compound, symmetry, theory, density of states within about 0.2 eV of the Fermi level [states/eV per atom], mean Fermi velocity [10⁵ m/s], shear modulus (Hill average) [GPa], Young's modulus (Hill average) [GPa], elastic constant C11 [GPa], elastic constant C12 [GPa]
LaHfP2, R-3m, PBEsol, 0.366, 6.478, 65.55, 164.7, 189.3, 54.42